AuGa2InP4 [P-42m, No. 111]; LAK; density of electronic states g(E) within roughly 0.2 eV on either side of the Fermi level 0.418 states/eV per atom
C10H24Cu2N4O8 [P-1, No. 2], at 2 GPa; SCAN+rVV10 (remark: not the ground state; doubtful); direction-averaged hole mass mh (harmonic mean) 2.695 m_e